Calculated properties

* a-InGaZnO4 model prepared by cooling at 270 K/ps, Zn atom (neighbours O at 1.82, 1.90 and 2.18 Å; nearest metal Ga at 2.75 Å; 1.68 Å from the defect) at an O vacancy (charge +1; the missing O was bonded to 1 In, 1 Ga and 1 Zn; nearest metals Zn at 1.7 Å, Ga at 2.1 Å, In at 2.5 Å, Ga at 3.2 Å and Ga at 3.5 Å): LAK on r2SCAN geometries (remark: a learned potential made the glass; this form is never the stable one in HSE06) s-orbital spin population in the atom's PAW sphere 0.025 electrons, p-orbital spin population in the atom's PAW sphere 0.045 electrons, local d spin magnetization in the PAW sphere 0.018 electrons
* amorphous oxide of In and Zn in the atomic ratio 1:3, Zn atom (neighbours O at 1.96, 1.98, 1.99 and 2.05 Å; nearest metal Zn at 2.86 Å; 3.84 Å from the defect) at interstitial H (charge 0; as H on metal; nearest metals Zn at 1.9 Å, Zn at 2.2 Å, Zn at 2.7 Å, Zn at 2.7 Å and Zn at 2.9 Å): HSE06 on r2SCAN geometries (remark: a learned potential made the glass; this form is never the stable one in HSE06) s-orbital spin population in the atom's PAW sphere 0.000 electrons, p-orbital spin population in the atom's PAW sphere 0.003 electrons, local d spin magnetization in the PAW sphere 0.003 electrons
* amorphous oxide of Ga and Zn in the atomic ratio 1:5, Zn atom (neighbours O at 1.97, 1.97 and 2.27 Å; nearest metal Zn at 2.62 Å; 1.92 Å from the defect) with the most spin in its sphere at an O vacancy holding one H (charge 0; as H on metal; the missing O was bonded to 4 Zn; nearest metals Zn at 1.9 Å, Zn at 1.9 Å, Zn at 1.9 Å, Zn at 2.7 Å and Zn at 2.9 Å): LAK on r2SCAN geometries (remark: a learned potential made the glass; it may ionize in a larger cell; this form is never the stable one in HSE06) s-orbital spin population in the atom's PAW sphere 0.087 electrons, p-orbital spin population in the atom's PAW sphere 0.061 electrons, local d spin magnetization in the PAW sphere 0.005 electrons
* a-InGaZnO (In:Ga:Zn = 1:3:2), Ga atom (neighbours O at 1.79, 1.80 and 1.89 Å; nearest metal Ga at 2.91 Å; 1.62 Å from the defect) at an O vacancy (charge +1; the missing O was bonded to 2 Ga and 1 Zn; nearest metals Ga at 1.6 Å, Ga at 1.9 Å, Zn at 2.1 Å, Zn at 3.8 Å and Ga at 3.8 Å): HSE06 on r2SCAN geometries (remark: a learned potential made the glass; this form is never the stable one in HSE06) s-orbital spin population in the atom's PAW sphere 0.034 electrons, p-orbital spin population in the atom's PAW sphere 0.063 electrons, local d spin magnetization in the PAW sphere 0.017 electrons